DFT results

Task: estimate the GGA-PBEsol result for scandium at the zirconium position in ZrSiC2 (space group P6_3mc) (doped with 12.5% scandium).
Answer: lattice parameter along the a axis 3.332 Å, unit-cell edge length c 10.93 Å, ⟨dNN⟩ (dopant site, 4-fold coordination) 2.152 Å and ΔV/V (per-atom volumes) -0.517 %

Task: estimate the GGA-PBEsol result for iron at the cobalt position (next to 6 Co) in Ti3Mo3Co7 (space group R3m) (doped with 14.3% iron).
Answer: lattice parameter along the a axis 4.692 Å, unit-cell edge length c 25.18 Å, ⟨dNN⟩ (dopant site, 6-fold coordination) 2.344 Å and ΔV/V (per-atom volumes) 0.182 %